Calculated properties

compound  symmetry  system  theory  remark  free-to-bound emission linewidth at 300 K (electron capture in charge state +1) [eV]
MgZn$_3$Se$_4$  P$\bar{4}$3m  point defect $\mathrm{Cr_{Zn}}$, an ordered alloy  hybrid DFT (HSE06)  this method missed its lab check on levels  0.36
MgZnSe$_2$  P$\bar{4}$m2  point defect $\mathrm{Pb_{Zn}}$, an ordered alloy  hybrid DFT (HSE06)  -  0.34